First-principles data

Crystal, Space group, Case, experimental value, Method, Formation energy per atom [eV/atom]
MnIr2, Cm, -, -, r²SCAN, -0.28
PtZnGe, "Pnma, orthorhombic", -, -, r²SCAN, -0.34
AgCd₂BO₄, "I4̄2m, tetragonal", -, -, HSE06, -1.29
AgAlCl4, I-4, -, -, r2SCAN+rVV10, -1.45
NaGdCu2F8, I422, -, -, r2SCAN+U, -2.93
CaSnI4, P2/m, -, -, HSE06, -1.18
ordered Hg₀.₂₅Zn₀.₇₅Te, "I4̄2m, tetragonal", -, -, r²SCAN, -0.47
Ti3AlC, P4/mbm, no spin, -, r²SCAN, -0.67
Bi₄SeS₂, "R3̄m, rhombohedral", -, -, rev-vdW-DF2, -0.26
Cu2CdSiSe2S2, C2, -, -, r²SCAN, -0.55
Ba2SrUO6, P21/c, -, "Ba2SrUO6 (perovskite type): formation enthalpy = -3257.3 kJ/mol (298.15 K, solution calorimetry)", r2SCANh, -3.38
Heusler Ni₂MnSi, -, -, -, r²SCAN, -0.44
SbP2O7, P21/c, -, -, r²SCAN, -2.05
cubic scandium nitride, -, -, formation enthalpy = -68 kcal/mol (298 K), r²SCAN, -2.18
C54 titanium digermanide, "Fddd, orthorhombic", -, -, r²SCAN, -0.39
Bi₃AsTe₆, "R3m, rhombohedral", -, -, r2SCAN+rVV10, -0.18
Pt₃Pb₂Te₂, "R3̄m, rhombohedral", -, -, r²SCAN, -0.27
SrMg₂Zn₃, "Cmcm, orthorhombic", -, -, r²SCAN, -0.16
BaDyCuTe₃, "Cmcm, orthorhombic", -, -, r2SCAN+rVV10, -1.48
NdPd₄As₂, "P4₂/mnm, tetragonal", -, -, r²SCAN, -0.81
ordered Ga₀.₅Al₁.₅O₃, "P1̄, triclinic", -, -, r²SCAN, -2.99
NaMg4Ga, Pmma, -, -, r²SCAN, -0.03
Mg₂CdZn₂Te₅, "C2, monoclinic", -, -, r2SCAN+rVV10, -0.72
MgZr₈, "Cmcm, orthorhombic", -, -, r²SCAN, 0.03